Computed values

[r2SCAN] glassy InGaZnO4, Zn atom (bonded to 3 O; to 4 O without the defect; 2.57 Å from the defect) at interstitial H (charge -1; as a hydroxyl; nearest metals Zn at 2.1 Å, Ga at 2.4 Å, In at 2.5 Å, Zn at 2.6 Å and Zn at 2.7 Å) (remark: not checked against measurements; a learned potential made the glass; metals trap two of the electrons, and in HSE06 such forms are almost never as stable as charge +1; includes a lasting rearrangement of the glass; without the cell's charged background, about 0.2 eV higher per unit of positive charge; with the core hole its sign may differ): initial-state Zn 1s binding energy relative to the average for zinc in the defect-free film = 0.53 eV, ΔEB(Zn 1s, initial state) with respect to the same site in the defect-free cell = 0.88 eV